Formula	Symmetry	Case	Functional	Remark	ΔEf [eV]
YZrCl2	-	neutral Y-on-Zr antisite in a sheet, 36-atom cell, from the pure elements	PET-OMAD-S (machine-learned potential)	-	-0.42
hexagonal Sn3Ge3N8	P-6, hexagonal	neutral vacant Sn site, 28 atoms per supercell, pure elements as reference	DFT-PBE	-	7.56
monoclinic magnesium cadmium zinc oxide MgCd2Zn3O6	C2, monoclinic	neutral vacant Zn site (site 1 of 2), 36 atoms per supercell, pure elements as reference	PET-OMat-S (machine-learned potential)	-	5.46
hexagonal indium gallium nitride InGa2N3	P63mc, hexagonal	neutral vacant Ga site (site 1 of 2), 36 atoms per supercell, pure elements as reference	DFT-PBEsol	-	7.42
tetragonal cobalt nickel silicide CoNiSi4	P4/mmm, tetragonal	neutral vacant Co site, 24 atoms per supercell, pure elements as reference	MACE-MPA-0 (machine-learned potential)	-	3.09
YbMg2Bi2	P-3m1	neutral O interstitial, under -1.2% of biaxial strain in the (0001) plane, 30-atom cell, from the pure elements	MACE-MPA-0 (machine-learned potential)	-	-2.86
hexagonal tantalum titanium boride TaTiB4	P6/mmm, hexagonal	neutral vacant B site, 24 atoms per supercell, pure elements as reference	DFT-r2SCAN	doubtful: it includes the strain energy of another functional's geometry	1.07
orthorhombic Sb2SSeI2	Pmn21, orthorhombic	neutral vacant Sb site (5-fold site), 24 atoms per supercell, pure elements as reference	PBE+D3(BJ)	-	2.82
MgZnO2	R-3m	neutral Mg-on-Zn antisite, 32-atom cell, from the pure elements	r2SCAN+D3(BJ)	doubtful: it includes the strain energy of another functional's geometry	-3.01
trigonal WMoSTe3	P3m1, trigonal	neutral antisite S on the W sublattice, 24 atoms per supercell, pure elements as reference	DFT (LDA)	-	3.97
zabuyelite (Li2CO3)	C2/c, monoclinic	neutral vacant O site (3-fold site), 36 atoms per supercell, pure elements as reference	RPBE	doubtful: it includes the strain energy of another functional's geometry	4.50
orthorhombic Zr2CSi	Pmc21, orthorhombic	neutral antisite C on the Si sublattice, 32 atoms per supercell, pure elements as reference	DFT-PBEsol	-	0.97
Ti2WMoAl12	I4/mmm	neutral Al vacancy (next to 8 Al and 4 Ti), 32-atom cell, from the pure elements	DFT-PBE	doubtful: it includes the strain energy of another functional's geometry	1.83
LaYAl2O6	R32	neutral Al-on-Y antisite, 40-atom cell, from the pure elements	PET-OMat-S (machine-learned potential)	-	4.15
orthorhombic W3MoGeSi7	Amm2, orthorhombic	neutral antisite Mo on the W sublattice (next to 10 Si), 24 atoms per supercell, pure elements as reference	SCAN	doubtful: it includes the strain energy of another functional's geometry	-0.56
indium antimonide InSb	-	neutral antisite In on the Sb sublattice, 32-atom cell, Sb-rich growth conditions	PBE+D3	doubtful: it includes the strain energy of another functional's geometry	1.31